gaseous La(OAc)3⁻, doublet, anion of: tris(acetato)lanthanum; ωB97X-D3(BJ) (remark: the ion is at best metastable); Hirshfeld charge of the lanthanum atom 0.32 e; Hirshfeld charge on each acetato ligand -0.45 e; La Hirshfeld spin population 0.91; Hirshfeld spin population on each acetato ligand 0.03
first intermediate in the aqueous cleavage of the Si-C bond of SiF3-CH2SiH3 (a cluster model of SiC or SiCO) by water (helped by ethylenediamine), 3 further explicit waters, etchant at 1 mol/L, associative path; at this point: adduct; ωB97M-V/SMD//B3LYP-D4; Wiberg bond order (WBO) of the silicon–carbon bond to the leaving group 0.75; IAO partial charge of the central Si 1.89 e; partial charge on the leaving carbon from intrinsic atomic orbital analysis -1.12 e; Wiberg bond index (WBI) for the new Si-O bond 0.72